DFT results

Within ωB97M-V/SMD//B3LYP-D4 with no outer waters, the triply charged cation [Ce(HO2)(H2O)7]³⁺ in water (distorted capped square antiprismatic, singlet, ligand bound by 1 O and 1 OH, protonated at coordinated O; ligand, in any protonation state: peroxide) is found to have a Ce–O(ligand) WBI of 1.06, a Wiberg bond order from Ce to the ligand's OH of 0.38, a lowest Ce–O(H2O) WBI of 0.36 and a Ce–H₂O Wiberg bond order (highest value) of 0.41.
Within ωB97M-V/SMD//B3LYP-D4 with no outer waters, aqueous [Ce(NO3)(H2O)8]²⁺ (capped square antiprismatic, doublet, ligand bound by 1 O; ligand, in any protonation state: nitrate) is found to have a Ce–O(ligand) WBI of 0.27, a lowest Ce–O(H2O) WBI of 0.28 and a Ce–H₂O Wiberg bond order (highest value) of 0.30.